Simulation summary

Formula	Case	Method	Remark	Result
TaHI4···AlH2I product complex formed by gas-phase ligand exchange between TaI5 and AlH3	singlet spin state	ωB97M-V//ωB97X-D3(BJ)	not checked against measurements	relative enthalpy at 298 K (vs. separated reactants) -180.1 kJ mol⁻¹
a-InGaZnO (In:Ga:Zn = 3:1:1)	In atom (neighbours O at 2.07, 2.13, 2.17 and 2.40 Å; H at 1.82 Å; nearest metal Ga at 3.13 Å; 1.82 Å from the defect) at interstitial H (charge -1; as H on metal; nearest metals In at 1.8 Å, In at 2.2 Å, Ga at 2.6 Å, In at 2.8 Å and In at 3.4 Å)	r²SCAN	such values missed their lab check, which had only other elements; a learned potential made the glass; usually not the lowest form at this charge; includes a lasting rearrangement of the glass	¹¹⁵In nuclear quadrupole coupling constant (C_Q) 355 MHz; η (EFG) 0.57